Simulation summary

w-AlN, pair made of Li substituting for Al and Sc substituting for Al, charge -1, spin 1/2, about Cs symmetry, nucleus: Al with 4 N at 1.85 to 1.91 Å, 1.85 Å from the atom with the most spin, mean of 2 alike; r²SCAN on HSE06 geometries (remark: the isotropic part lacks core polarization); isotropic hyperfine parameter a for ²⁷Al -23.9 MHz; ²⁷Al anisotropic hyperfine constant b (A∥ = a + 2b) 0.78 MHz
theta-Al2O3 in C2/m, pair made of F substituting for O and Mg substituting for Al, charge -1, spin 1/2, on the O site with 3 Al at a mean 1.83 Å and the Al site with 6 O at a mean 1.93 Å, about C1 symmetry, nucleus: Al with 3 O at 1.77 to 1.80 Å and 1 F at 1.89 Å, with the most spin; PBEsol on HSE06 geometries (remark: this charge is never the stable one; the isotropic part lacks core polarization); isotropic hyperfine parameter a for ²⁷Al 539 MHz; ²⁷Al anisotropic hyperfine constant b (A∥ = a + 2b) 20.5 MHz
h-BN in P63/mmc, Al on B's site next to Be on B's site, at the measured lattice, charge +1, spin 1, about C1 symmetry, nucleus: Al with 4 N at 1.77 to 2.01 Å, part of the defect, 1.79 Å from the atom with the most spin; r²SCAN on HSE06 geometries (remark: the isotropic part lacks core polarization); isotropic hyperfine parameter a for ²⁷Al -22.7 MHz; ²⁷Al anisotropic hyperfine constant b (A∥ = a + 2b) 1.76 MHz